{"formula": "(001)-oriented polar orthorhombic Hf0.5Zr0.5O2 (space group Pca2_1) between short-circuited nitrogen-terminated TiN(111) electrodes", "case": "8 cation planes thick, ordered alloy, rock-salt TiN strained to fit the film, abrupt single-domain model, polarization counted from cubic fluorite, with 1/2 H added for each outermost cation at its top interface, polarized away from the top interface, at the interface that the polarization points away from", "xc": "r2SCAN+rVV10", "remark": "not checked against measurements; an electrode reconstructed; the film reconstructed here", "areal density of contacts from the film's H to the electrode's N [per nm²]": 3.8, "shortest length of contacts from the film's H to the electrode's N [Å]": 1.03, "mean length of contacts from the film's H to the electrode's N [Å]": 1.03, "areal density of contacts from the film's O to the electrode's Ti [per nm²]": 7.6, "shortest length of contacts from the film's O to the electrode's Ti [Å]": 1.90, "mean length of contacts from the film's O to the electrode's Ti [Å]": 1.98}